Compound; Functional; Result
CH3NC(CH3)N adsorbed on Al-terminated NiAl(100); rev-vdW-DF2; "shortest interfacial N–Al bond, adsorbate N to surface Al 1.92 angstrom; largest C-N bond length inside the adsorbate 1.47 angstrom; intra-adsorbate C–C bond length 1.51 angstrom"
CH3N adsorbed on η2-CuAl(001) terminated by Al and Cu (axes b < c < a); rev-vdW-DF2; "shortest interfacial N–Al bond, adsorbate N to surface Al 1.88 angstrom; largest C-H bond length inside the adsorbate 1.12 angstrom; carbon–nitrogen bond length in the adsorbate 1.45 angstrom"